Calculated properties

Task: estimate the HSE06 hybrid DFT result for N on O's site next to N on O's site in α-quartz SiO2 (space group P3221) (charge +1, spin 1/2, about C1 symmetry, nucleus: Si with 3 O at 1.59 to 1.62 Å and 1 N at 1.87 Å, 1.87 Å from the atom with the most spin) (remark: the isotropic part lacks core polarization).
Answer: principal ²⁹Si hyperfine value (smallest in size) 8.51 MHz, principal ²⁹Si hyperfine value (middle in size) 12.6 MHz and principal ²⁹Si hyperfine value (largest in size) 13.6 MHz

Task: estimate the HSE06 hybrid DFT result for interstitial C (C_i) in elemental silicon (Si) (charge +1, spin 1/2, about C2v symmetry, nucleus: Si with 4 Si at 2.34 to 2.36 Å, 3.29 Å from the atom with the most spin, mean of 4 alike) (remark: the isotropic part lacks core polarization).
Answer: principal ²⁹Si hyperfine value (smallest in size) -21.2 MHz, principal ²⁹Si hyperfine value (middle in size) -21.9 MHz and principal ²⁹Si hyperfine value (largest in size) -36.4 MHz

Task: estimate the HSE06 hybrid DFT result for interstitial Fe (Fe_i) in β-trisilicon tetranitride (space group No. 176) (charge +1, spin 3/2, about S6 symmetry, nucleus: Si with 4 N at 1.72 to 1.75 Å, 2.8 Å from the atom with the most spin, mean of 6 alike) (remark: the isotropic part lacks core polarization).
Answer: principal ²⁹Si hyperfine value (smallest in size) 0.36 MHz, principal ²⁹Si hyperfine value (middle in size) 0.43 MHz and principal ²⁹Si hyperfine value (largest in size) -1.29 MHz

Task: estimate the HSE06 hybrid DFT result for a substitutional Fe impurity at the Si site (FeSi) in 4H-carborundum (4H polytype, charge -2, spin 2, on the hexagonal site of Si, about Cs symmetry, nucleus: Si with 4 C at 1.82 to 1.91 Å, 3.07 Å from the atom with the most spin, mean of 2 alike, the higher in isotropic coupling's size of 2 such) (remark: sensitive to the k-mesh; the isotropic part lacks core polarization).
Answer: principal ²⁹Si hyperfine value (smallest in size) -3.39 MHz, principal ²⁹Si hyperfine value (middle in size) -3.78 MHz and principal ²⁹Si hyperfine value (largest in size) -5.29 MHz